First-principles data

* β-Ga2O3, Hf–Mg defect pair (Hf_Ga–Mg_Ga), charge +1, spin 1/2, on the Ga site with 6 O at a mean 2.00 Å and the Ga site with 6 O at a mean 2.00 Å, about C1 symmetry, nucleus: Ga with 6 O at 1.93 to 2.09 Å, 2.09 Å from the atom with the most spin: DD-PBE0 on HSE06 geometries CQ(⁶⁹Ga) 19.0 MHz, spin-up minus spin-down electron count in the atom's Voronoi cell -0.006 electrons